{"compound": "RhTi", "space_group": "Cmmm", "method": "PBEsol+SOC", "density of states N(E) averaged over approximately EF ± 0.4 eV [states/eV per atom]": 0.990}
{"compound": "rhombohedral Bi", "space_group": "R-3m", "method": "optB86b-vdW", "remark": "doubtful", "density of states N(E) averaged over approximately EF ± 0.4 eV [states/eV per atom]": 0.249}
{"compound": "Tl3Ag3TeSe5", "space_group": "Cm", "method": "HSE06", "density of states N(E) averaged over approximately EF ± 0.4 eV [states/eV per atom]": 0.433}
{"compound": "GaAl2CuLa", "space_group": "Fmm2", "method": "optB88-vdW", "density of states N(E) averaged over approximately EF ± 0.4 eV [states/eV per atom]": 0.321}